Simulation summary

Q: What does r2SCAN+U give for Li2CrO3 (lithium chromium oxide) (Cmc21)?
A: The largest site-resolved magnetic moment is 1.53 Bohr magnetons, the μ0M is 0.37 T and the ferromagnetic stabilization energy relative to the lowest competing magnetic order is 1 meV per magnetic atom.

Task: estimate the Boltzmann equation in r2SCAN, with Zn's mass set to 27 result for ZnAl2SiAs4 (I-42m) (temperature: 300, grain: 20, mass of: Zn, mass: 27.0).
Answer: relative coherence contribution to the lattice thermal conductivity at 300 K (BTE, r2SCAN, one element's mass changed) 0.28 %, four-phonon contribution to the total scattering rate of heat-carrying phonons at 300 K with one element's mass modified (BTE, r2SCAN) 11.7 %, phonon mean free path at 50% cumulative lattice thermal conductivity at 300 K (BTE, r2SCAN, one element's mass changed) 505.7 nm, κph,a (300 K, r2SCAN BTE, modified mass for one atomic species) 56.77 W m⁻¹ K⁻¹, r2SCAN lattice thermal conductivity κ_lat in the b direction at 300 K from the Boltzmann transport equation with one element's mass altered 56.77 W m⁻¹ K⁻¹ and r²SCAN Boltzmann transport lattice thermal conductivity κ_lat along c at 300 K with an artificial mass for one element 58.56 W m⁻¹ K⁻¹

Q: What does r²SCAN give for Ba5Bi6O18 (C2/m)?
A: The net magnetic moment μ is 0.00 μB/atom.

Task: estimate the r²SCAN result for the (100) surface of MgMnS2 (P-4m2).
Answer: surface formation energy 0.67 J/m^2